Simulation summary

Crystal & Space group & Theory & Energy separation from the Eu²⁺ 5d level up to the CBM [eV] \\
\hline
Li$_2$SrBr$_4$ & Imma & r2SCAN+U, at the excited state's structure & 1.27 \\